First-principles data

crystal, symmetry, case, theory, remark, result
am-HfO2 with a surface OH concentration of 6.7 per nm², -, "N atom (bonded to 2 C and Al, and to Hf of the surface) of intact adsorbed Al(NMe2)3, adsorption density 0.84 nm⁻²", PBEsol ΔSCF on r²SCAN+rVV10 geometries, "its lab check passed, but had no case like this; one small patch, and a learned potential made the glass; at best metastable, as a reacted form is lower", binding energy Eb of the nitrogen 1s level with respect to the vacuum level of the surface without adsorbates (calibrated to one measured line) 402.96 eV
nickel monosilicide, No. 62, "aluminum–carbon pair, where aluminum replaces silicon and carbon is displaced from the center of a vacant nickel site,, MnP structure, supercell of 96 lattice sites, interatomic distance 4.11 Å, site-to-site distance 4.09 Å, 1 shared host neighbour(s), C bonded to 4 Si and 1 Ni", r2SCAN meta-GGA, -, change in relaxation volume upon pair formation -0.2 Å³; maximum host-atom displacement 0.63 Å; partial charge on aluminum from Bader analysis 1.92 e; d_min(Al-Ni) 2.38 Å; distance of the aluminum atom from its nominal lattice position 0.11 Å; partial charge on carbon from Bader analysis -2.54 e